Compound	Symmetry	Case	Theory	Result
icosahedral boron arsenide (B6As)	-	(01-12) facet, terminated by 3 B, with As beneath	r2SCAN	filled surface states above valence top 0.55 eV; empty surface states below conduction bottom 0.21 eV; tensile surface stress averaged over directions -0.8 N/m
spherocobaltite (CoCO3)	-	(01-18) facet, O-terminated, with CoCO beneath	r2SCAN+U	filled surface states above valence top 0.47 eV; tensile surface stress averaged over directions 0.8 N/m
nitratine (NaNO3)	R-3c	(10-11) surface, ending in half a plane of NaO2 over NO	r2SCAN	filled surface states above valence top 0.23 eV; tensile surface stress averaged over directions 0.0 N/m
pyrite-type OsS2	Pa-3	(100) surface, ending in S over Os	r2SCAN	filled surface states above valence top 0.12 eV; tensile surface stress averaged over directions 0.2 N/m